Q: What does r2SCAN meta-GGA give for BaMg<sub>7</sub>Zn<sub>56</sub>O<sub>64</sub> (barium magnesium zinc oxide) (space group Cm)?
A: The formation energy per atom is -1.78 eV/atom.

Q: What does HSE06 hybrid DFT give for wolframite-type manganese molybdate?
A: The formation energy per atom is -2.00 eV/atom.
Experimentally, MnMoO4 (C2/m) has a formation enthalpy of -1192 kJ/mol (298 K).

Q: What does r²SCAN+rVV10 give for In<sub>7</sub>IrSe<sub>20</sub> (indium iridium selenide) (space group P1)?
A: The formation energy per atom is -0.37 eV/atom.

Q: What does r²SCAN+rVV10 give for Hg3Cd8WTe12 (space group P1)?
A: The formation energy per atom is -0.23 eV/atom.

Q: What does HSE06 hybrid DFT give for cesium lanthanum double tungstate (space group P4/nnc)?
A: The formation energy per atom is -2.58 eV/atom.

Task: estimate the r²SCAN+rVV10 result for NpH<sub>3</sub>CPO<sub>5</sub> (space group P-1).
Answer: formation energy per atom -1.82 eV/atom

Task: estimate the r2SCAN meta-GGA result for intermetallic Ca<sub>2</sub>LaHg<sub>3</sub> (space group Cmmm).
Answer: formation energy per atom -0.61 eV/atom

Task: estimate the r²SCAN+rVV10 result for ZnInAlSe<sub>4</sub> (zinc indium aluminum selenide) (space group I-4).
Answer: formation energy per atom -0.86 eV/atom

Task: estimate the r2SCAN meta-GGA result for V<sub>4</sub>Ge<sub>2</sub>C (space group Pbam).
Answer: formation energy per atom -0.47 eV/atom

Task: estimate the HSE06 hybrid DFT result for YSc3O6 (space group P21/m).
Answer: formation energy per atom -3.67 eV/atom

Task: estimate the r2SCAN meta-GGA result for NaSmO<sub>2</sub> (sodium samarium oxide) (space group R-3m).
Answer: formation energy per atom -2.92 eV/atom

Task: estimate the r2SCAN meta-GGA result for Mo<sub>3</sub>NiB<sub>3</sub> (molybdenum nickel boride) (space group Cmcm).
Answer: formation energy per atom -0.51 eV/atom

Task: estimate the rev-vdW-DF2 result for HfSn<sub>15</sub>H<sub>64</sub> (hafnium tin hydride) (space group P1).
Answer: formation energy per atom 0.26 eV/atom

Q: What does r²SCAN+rVV10 give for CaCu4P2 (space group P42/mnm)?
A: The formation energy per atom is -0.52 eV/atom.

Task: estimate the r2SCAN meta-GGA result for Li<sub>3</sub>CuMg<sub>8</sub>In<sub>4</sub>S<sub>16</sub> (space group Cm).
Answer: formation energy per atom -1.33 eV/atom

Task: estimate the r2SCAN meta-GGA result for GdTaGe (space group P4/nmm).
Answer: formation energy per atom -0.68 eV/atom

Q: What does r2SCAN meta-GGA give for CrNiP (chromium nickel phosphide) (space group Pnma)?
A: The formation energy per atom is -0.61 eV/atom.

Task: estimate the r2SCAN meta-GGA result for AgInSiS<sub>4</sub> (space group I-4).
Answer: formation energy per atom -0.66 eV/atom

Task: estimate the r2SCAN meta-GGA result for titanium monoxide (space group P-62m).
Answer: formation energy per atom -2.82 eV/atom
Experiment gives TiO (phase not stated) a formation enthalpy of -519.7 kJ/mol (298 K).

Q: What does r²SCAN+rVV10 give for intermetallic YRuAl (space group Pnma)?
A: The formation energy per atom is -0.58 eV/atom.

Task: estimate the r2SCAN meta-GGA result for intermetallic Y<sub>2</sub>IrCu<sub>3</sub> (space group P2<sub>1</sub>/m) (NSP calculation).
Answer: formation energy per atom -0.42 eV/atom

Task: estimate the r²SCAN+rVV10 result for AgRhTe<sub>4</sub> (silver rhodium telluride) (space group P2/m).
Answer: formation energy per atom -0.24 eV/atom

Task: estimate the r2SCAN meta-GGA result for intermetallic TiCuGa<sub>2</sub> (space group P4/mmm).
Answer: formation energy per atom -0.40 eV/atom

Task: estimate the r2SCAN meta-GGA result for Sr<sub>15</sub>Cu<sub>8</sub>MgIr<sub>8</sub>O<sub>48</sub> (space group P1).
Answer: formation energy per atom -1.78 eV/atom